Task: estimate the r²SCAN+rVV10 result for the band of the bend of NH bonded to two Si (mixed with the torsion of NH2 bonded to Si; the lower in wavenumber of 2 such; one mode per cell) at the reacting site after the step N-H* + HfCl4 → N-HfCl3* + HCl on β-Si3N4(0001) with 6.0 NH2 and 6.0 NH per nm² (1.5 nm² cell) (remark: not checked against measurements; the product may have lower forms).
Answer: infrared intensity per cell for polarization perpendicular to the surface 0.4 km/mol

Task: estimate the HISS result for Hf_Y in cubic Y₂O₃ (space group Ia3̄) (Y site type: 6 × O at mean 2.28 Å, spin polarization 1 μB at q = 0 and 0 μB at q = -1, metastable minimum used for q = -1) (remark: a lower electronic state was found; such values missed their lab check).
Answer: vertical defect-to-conduction-band transition energy, initial charge -1 1.03 eV

Q: What does transition-state theory on HSE06-D3(BJ)//r²SCAN+rVV10 with a CCSD(T) cluster correction give for the etch step (*O)2SiF2 + HF(g) + HF(g) → (*O)SiF3 + *OH + HF(g) (HF breaking the Si-O back bond, with a second HF as the proton's relay; once the site has reacted with 1 HF) on amorphous SiO2 with 4.1 F per nm² (at the Si that starts bonded to F at 1.56, F at 1.57, O at 1.60 and O at 1.60 Å, whose 1.60 Å bond breaks, 1.45 nm² cell) (remark: r2SCAN+rVV10 missed its lab check on barriers; a higher saddle may lie on the way; one patch of a glass that a learned potential made; one site of one small amorphous model; the surface is metastable, as it has a lower form)?
A: The log10(k/s⁻¹) for barrier crossing from the adsorbed state at 25 °C is -5.5, the log10(k/s⁻¹) for barrier crossing from the adsorbed state at 250 °C is 1.9 and the log10(k/s⁻¹) for barrier crossing from the adsorbed state at 600 °C is 5.7.

Task: estimate the PBEsol on HSE06 geometries result for the Cu_Zn-Si_Zn associate in wurtzite ZnO (charge +2, spin 1/2, about C1 symmetry, nucleus: Cu with 3 O at 1.88 to 1.89 Å, part of the defect and with the most spin) (remark: transition-metal guests' couplings missed their lab check; the orbital term is left out, and may be large).
Answer: axial hyperfine parameter b of copper-63 (A∥ = a_iso + 2b) -199 MHz

Task: estimate the PBEsol result for diffusion of the pair of substitutional Mn and a vacancy on Si sites along the (110) twin boundary in MnP-type NiSi (remark: not checked against measurements; a path might leave an antisite behind).
Answer: E_m along [001] 1.13 eV, E_m along [11̄0] 1.13 eV, migration barrier along the easiest direction, referenced to bulk -0.20 eV and migration barrier in the easiest direction minus the bulk's, plus the segregation energy -1.72 eV

Task: estimate the DD-PBE0 on HSE06 geometries result for the Sc_Zr-Hᵢ associate in monoclinic ZrO₂ (charge -1, spin 1/2, about C1 symmetry, nucleus: Zr with 7 O at 2.13 to 2.26 Å, with the most spin) (remark: hardly checked against measurements for such a metal; this charge is never the stable one; the orbital term is left out, and may be large; the isotropic part lacks core polarization).
Answer: ⁹¹Zr anisotropic hyperfine coupling constant b (A∥ = a + 2b) -10.9 MHz

Task: estimate the LC-ωPBE-D3(BJ)/SMD//B3LYP-D4 result for the aqueous oxidation of the Si-Si bond of SiH(SiH3)2-SiH3 (a cluster model of silicon) by HO2⁻ (2 further explicit waters, etchant at 1 mol/L, multistep oxidation) (remark: this method missed its lab check).
Answer: overall free-energy barrier ΔG‡ (25 °C, largest climb from the reactants or any earlier minimum) 85.0 kJ/mol and log10 of the per-bond transition state theory rate in s⁻¹ at 25 °C in 1 M etchant -2.1

Q: What does rev-vdW-DF2 give for an individual W adatom on the TiN(111) slab whose next-layer N sites are saturated with adsorbed NH (remark: the same calculation in r2SCAN+rVV10 missed its lab check on barriers; the adatom is metastable, as it's lower once it enters or rearranges the surface; it may sink or react before it hops; it has partly or wholly broken a bond of the surface; an idealized termination)?
A: The hopping diffusion barrier E_hop along the lowest-barrier direction is 1.705 eV.

Q: What does r²SCAN with semicore states give for a Zn atom (bonded to 4 O at 1.90 to 2.09 Å) (the higher in coupling of 2 such) in amorphous gallium zinc oxide with an atomic Ga:Zn ratio of 1:5 (defect-free, melt-quenched sample 5) (remark: such values missed their lab check; a learned potential made the glass)?
A: The nuclear quadrupole coupling constant C_Q of ⁶⁷Zn is -18.7 MHz.

Task: estimate the LAK on r²SCAN geometries result for rutile GeO₂:F (P42/mnm) with F_O on 2.08% of O sites, 1.5×10²¹ cm⁻³ (non-SOC calculation, ordered array of neutral impurities, host at its undoped r2SCAN lattice constants) (remark: not checked against measurements).
Answer: M_rms·V_cell for dopant scattering of electrons (q = 0.73 Å⁻¹, states 1.54 eV from E_c) 29 eV Å³

Q: What does r²SCAN+rVV10 give for Nb_As in As₂Se₃ (space group C2/m) (4i Wyckoff site, 6 Se neighbours, mean distance 2.68 Å)?
A: The Bader charge of the Nb atom in charge state +2 is 1.77 e, the Bader charge of the Nb atom in charge state +1 is 1.66 e, the Bader charge of the Nb atom in charge state -1 is 1.59 e and the Bader charge of the Nb atom in charge state -2 is 1.60 e.

Task: estimate the RPBE ΔSCF on r²SCAN+rVV10 geometries result for a surface Ir atom (bonded to 9 Ir, and to F of the adsorbate; level with the adsorbate-free surface's top heavy atom; one of 2 alike) beside intact adsorbed TaF5 on adsorbate-free Ir(111) (adsorption density 0.98 nm⁻²) (remark: its lab check passed, but had no case like this).
Answer: Ir 4f7/2 core-level binding energy (CLBE, Fermi-level reference, aligned to one measured peak) 60.60 eV and Ir 4f7/2 relative binding energy (substrate line set to zero) -0.20 eV

Task: estimate the rev-vdW-DF2//r²SCAN+rVV10 result for the etch step *NiBr + *Br → NiBr2(g) (the Ni is an adatom, and takes Br from the terrace) on Ni(111) with a terrace Br coverage of 4.8 nm⁻² (A = 0.83 nm² per surface cell) (remark: not checked against measurements; the open-shell product is less sure).
Answer: desorption energy of the volatile product 3.11 eV

Task: estimate the r²SCAN+rVV10 result for HfCp(NMe2)3 adsorbed on bare hexagonal La2O3(0001) (0.83 intact molecules per nm²) (remark: not checked against measurements).
Answer: adsorption energy E_ads (negative = exothermic) -2.21 eV

Task: estimate the r²SCAN on HSE06 geometries result for Os_Al in wurtzite AlN (space group P6₃mc) (charge +2, spin 1/2, about Cs symmetry, nucleus: N with 1 Os at 1.88 Å and 3 Al at 1.95 to 1.98 Å, 1.88 Å from the atom with the most spin, mean of 2 alike).
Answer: quadrupolar coupling constant C_Q for nitrogen-14 1.50 MHz and local spin population from Voronoi analysis 0.095 electrons

Q: What does CCSD(T)//ωB97X-D3(BJ) give for the gas-phase dissociation InCl2(NMe3) → InCl2 + NMe3 (remark: not checked against measurements)?
A: The bond strength (BDE, 0 K) is 1.22 eV.

Task: estimate the r²SCAN-D4/SMD//B3LYP-D4 with 12 explicit outer waters result for the formation of [TeO₂(C₂H₃O₂)(OH)₃]²⁻(aq) and H⁺(aq) from [TeO(C₂H₃O₂)(OH)₄]⁻(aq) (ligand, in any protonation state: acetate) (remark: the same calculation in ωB97M-V/SMD missed its lab check; the method's mean absolute error on like measurements is 2.6 log units).
Answer: acid dissociation constant (pKa) at 25 °C 7.0

Task: estimate the PBE0-D3(BJ)//ωB97X-D3(BJ) result for the gas-phase ion-pair formation e⁻ + BH2(NMe2) → BH2⁻ + NMe2⁺ (rearranged) + e⁻ (remark: not checked against measurements; a ground state's spin is unsure).
Answer: thermochemical threshold at 0 K 11.00 eV

Task: estimate the rev-vdW-DF2 result for the band of the antisymmetric C-H stretch of CH3 bonded to N (mixed with the antisymmetric C-H stretch of CH3 bonded to Si; the higher in wavenumber of 2 such; 2 modes per cell) at the reacting site after the step SiMe2(NMe2)2 → SiMe2(NMe2)* + NMe2* on bare α-Al2O3(0001) (1.4 nm² cell) (remark: such values missed their lab check in r2SCAN+rVV10; other bonds also changed, which the equation doesn't show; the product may have lower forms).
Answer: harmonic band position averaged over modes with intensities as weights 3046 cm^-1

Q: What does optB88-vdW//rev-vdW-DF2 give for the reaction 2 Ni(EtCp)2(g) + SiH3Cl(g) → Ni2Si(s) + 4 cyclo[C(CHCH3)CHCHCHCH](g) + 3 H2(g) + HCl(g) (remark: this method missed its lab check, putting depositions too far uphill)?
A: The E_elec(products) − E_elec(reactants) is 1.95 eV, the reaction Gibbs energy at 200 °C with all gaseous species at partial pressures of 1 bar is -1.99 eV, the reaction Gibbs energy at 300 °C with all gaseous species at partial pressures of 1 bar is -2.67 eV and the reaction Gibbs energy at 400 °C with all gaseous species at partial pressures of 1 bar is -3.37 eV.

Task: estimate the ωB97M-V//ωB97X-D3(BJ) result for the gas-phase dissociation Mg(OH)(hfac)⁺ → Mg(hfac)⁺ + OH (hfac: hexafluoroacetylacetonato) (remark: not checked against measurements).
Answer: ΔE of dissociation at 0 K 1.70 eV

Q: What does LAK on r²SCAN geometries give for an O atom (bonded to 2 In and 2 Ga; 2.86 Å from the defect) (the higher in coupling of 2 such) at an O vacancy with one H 3.5 Å away (charge -1; as H on metal; the missing O was bonded to 3 In and 1 Zn; the metals nearest to the vacant site are Zn at 1.5 Å, Zn at 1.7 Å, Zn at 1.8 Å, Zn at 2.4 Å and Zn at 3.2 Å) in amorphous-phase InGaZnO₄ (remark: such values missed their lab check; a learned potential made the glass; metals trap two of the electrons, and in HSE06 such forms are almost never as stable as charge +1; includes a lasting rearrangement of the glass)?
A: The ¹⁷O quadrupolar coupling constant C_Q is 2.14 MHz.

Q: What does optB88-vdW//rev-vdW-DF2 give for SiI₂ adsorbed on tetragonal MoSi₂(110) with mixed Mo/Si termination (remark: the same calculation in rev-vdW-DF2 missed its lab check on binding energies; some starts fell apart, so it may be short-lived)?
A: The harmonic-oscillator adsorption free energy at 10 Pa, 200 °C is -1.94 eV, the harmonic-oscillator adsorption free energy at 10 Pa, 300 °C is -1.67 eV and the harmonic-oscillator adsorption free energy at 10 Pa, 400 °C is -1.41 eV.

Q: What does HSE06 give for the Ge-Ge + F complex at a regular bond near the GeO₂/Ge(001) interface (at a depth of 1.1 Å in the Ge from interface 1) (remark: one site in one model; this method missed its lab check)?
A: The trap energy E_T − E_V for the +1/-1 transition, referenced to the Ge valence band is 0.30 eV.

Q: What does DD-r²SCAN give for Sc on Si's site in 3C-SiC (space group F-43m) (in its lowest form at each charge) (remark: not checked against measurements)?
A: The relaxation volume in charge state -1 with the Fermi level at the valence band maximum is 10.2 Å^3, the Ω_rel for q = -1 with E_F at the conduction-band minimum is 10.5 Å^3, the ∂E^f/∂ε_biax, (001) plane, tensile ε > 0, q = -1, E_F = VBM is -201 meV/% and the first derivative of the defect formation energy with respect to tensile strain, [110] uniaxial stress, q = -1, Fermi level pinned at the top of the valence band is -106 meV/%.

Q: What does r²SCAN with a full core hole give for a hydroxyl's O at interstitial H (charge +1) in amorphous indium zinc oxide with an atomic In:Zn ratio of 5:1 (remark: such values missed their lab check; a learned potential made the glass; some sites include a lasting rearrangement of the glass)?
A: The mean shift of the O K-edge absorption onset relative to the same atom in the defect-free structure (28 sites) is 1.97 eV, the minimum signed shift among 28 sites of the O K-edge NEXAFS onset from that of the same atom in the defect-free cell is 1.34 eV, the ΔE_onset (O K-edge XAS, same atom with defect minus without, max over 28 sites) is 2.37 eV, the SD (1σ) of the shift in O K-edge XANES onset energy over 28 sites is 0.25 eV, the mean shift of the O K-edge absorption onset for the 6 sites coordinated by 2 In and 1 Zn, relative to the same atom in the defect-free structure is 1.90 eV and the ΔE_onset(O K-edge), defect minus pristine at the same atom, mean of 17 sites bonded to 3 In is 1.96 eV.

Task: estimate the rev-vdW-DF2 result for an ordered monolayer of the amine C6H7N (R-NH2 → RNH2*, R = phenyl) on unmodified GaN (101̄0) surface (packing density 2.43 molecules/nm², 2 per supercell) (remark: this kind of calculation missed its lab check; such tilts were far too large; protons moved, so the layer isn't quite the equation's product).
Answer: average inclination of the tails to the substrate normal 65.5 degrees

Q: What does HSE06 give for Cu on Ge's site in rutile GeO2 (space group P42/mnm) (net spin 2 μB at charge -1 and 1 μB at charge -2) (remark: such values missed their lab check)?
A: The energy released on relaxing charge state -1 from the equilibrium geometry of charge state -2 to its own is 0.85 eV, the Huang–Rhys factor for lattice relaxation after the charge-state change -2 → -1, evaluated in charge state -1 is 12, the effective harmonic phonon energy of the q = -1 potential energy curve in the -1/-2 configuration coordinate diagram is 62 meV, the energy released on relaxing charge state -2 from the equilibrium geometry of charge state -1 to its own is 0.88 eV, the Huang–Rhys factor for lattice relaxation after the charge-state change -1 → -2, evaluated in charge state -2 is 12 and the effective harmonic phonon energy of the q = -2 potential energy curve in the -1/-2 configuration coordinate diagram is 63 meV.

Q: What does HSE06 give for Si on Hf's site next to Si on Hf's site in monoclinic HfO2 (space group P21/c) (in its lowest form at each charge) (remark: it may have changed its form; not checked against measurements)?
A: The strain-induced shift in formation energy under -2% in-plane biaxial strain on (001), q = -2, E_F = E_VBM is -238 meV.

Q: What does RPBE on r²SCAN geometries give for vanadium diffusing by the vacancy mechanism in AlOs (space group Pm3̄m) (substituting for Al, as a complex with a vacant Al site) (remark: not checked against measurements; a lower, disordered structure isn't counted; in the lowest pair an atom of Os has filled the Al vacancy and left its own site empty)?
A: The E_b(solute–vacancy), with E_b > 0 for attraction is -0.01 eV.

Q: What does PBEsol ΔSCF on r²SCAN geometries give for F on O's site next to a vacancy of O in wurtzite BeO (space group P63mc) (charge -1, atom: Be with 2 O at 1.80 Å and 4 Be at 2.11 to 2.21 Å, 1.1 Å from the defect) (remark: such values missed their lab check, which had only other elements)?
A: The E_B(Be 1s) − E_B(Be 1s, perfect crystal) is -2.93 eV.

Task: estimate the ωB97M-V/SMD//B3LYP-D4 result for the acid-assisted hydrolytic rupture of the Si–Cl bond in Si(SiH₃)₃–Cl (a cluster mimicking halogen-etched silicon) by the H₃O⁺ ion in aqueous media (plus 2 explicit H2O, etchant conc. 1 M, proceeding associatively) (remark: this method missed its lab check; rough, as its top isn't a saddle; probably too high, as the hydronium must stay beside the bond).
Answer: in vacuo electronic energy contribution to the free energy of activation at 25 °C 97.6 kJ/mol, implicit-solvent correction to the activation free energy at 25 °C -60.6 kJ/mol, vibrational zero-point term in the activation Gibbs energy at T = 25 °C -3.2 kJ/mol, ΔH‡_thermal (25 °C, excl. ZPE) -0.3 kJ/mol and entropic contribution (−TΔS‡) to the Gibbs free energy of activation at 25 °C 49.6 kJ/mol